crystal  case  method  remark  result
ordered GeSe0.5Te0.5  nanosheet, under an in-plane biaxial strain of +2%  HSE06@PBE  -  electron affinity 3.52 eV
ordered WS1.5Se0.5  nanosheet  r2SCAN+rVV10  doubtful  ionization potential (IP) 5.54 eV